Calculated properties

1. BaPbBO3Br (P3), -1.2% biaxial strain in the (0001) plane: PBEsol strain energy E_s 1.652 meV/atom, direction-averaged in-plane stress σ_ip (positive for tension) -0.989 GPa
2. monoclinic In₄AlSb₃P₂ (Cm, monoclinic), +1% biaxial strain in the (001) plane: PET-OMAD-S (machine-learned potential) strain energy E_s 1.273 meV/atom, direction-averaged in-plane stress σ_ip (positive for tension) 0.690 GPa
3. hexagonal potassium silver fluoride (KAgF₂) (P6₃/mmc, hexagonal), +3% biaxial strain in the (11-20) plane: vdW-DF-cx strain energy E_s 5.524 meV/atom, direction-averaged in-plane stress σ_ip (positive for tension) 1.799 GPa
4. tetragonal mercury zinc telluride (HgZnTe₂) (P4̄m2, tetragonal), +3% biaxial strain in the (001) plane, other dimensions held: PET-OMat-S (machine-learned potential) strain energy E_s 13.75 meV/atom, direction-averaged in-plane stress σ_ip (positive for tension) 2.080 GPa
5. orthorhombic tin magnesium oxide (Sn₃MgO₄) (Amm2, orthorhombic), +1.5% shear strain between [010] and [100]: r2SCAN+rVV10 strain energy E_s 1.116 meV/atom, shear stress 1.395 GPa
6. monoclinic TeSe₂ (C2/m, monoclinic), -1% uniaxial strain along [001]: optB86b-vdW (remark: doubtful: it relaxed to a cell whose proportions differ from the given one's by over 8%) strain energy E_s 0.393 meV/atom, uniaxial stress (+ tensile, − compressive) -0.482 GPa
7. monoclinic CaZrGeO₅ (C2/c, monoclinic), +1.6% biaxial strain in the (001) plane, other dimensions held: CHGNet 0.3.0 (machine-learned potential) strain energy E_s 4.761 meV/atom, direction-averaged in-plane stress σ_ip (positive for tension) 3.358 GPa
8. orthorhombic Al₂BAs₃ (Imm2, orthorhombic), +1% biaxial strain in the (100) plane, other dimensions held: PBEsol strain energy E_s 2.675 meV/atom, direction-averaged in-plane stress σ_ip (positive for tension) 2.195 GPa